MoV3Rb2F12 [R-3m, no. 166] | r2SCAN+U | μ0M: 0.44 T | spin polarization of the density of states at the Fermi level: 100 %
CeAsO3 [P21/c, no. 14] | r2SCAN+U | number of electrons in occupied 4p states per As atom: 1.8 | occupied As 4p band centre relative to the VBM: -5.41 eV | number of electrons in occupied 2p states per O atom: 4.9 | occupied O 2p band centre relative to the VBM: -4.37 eV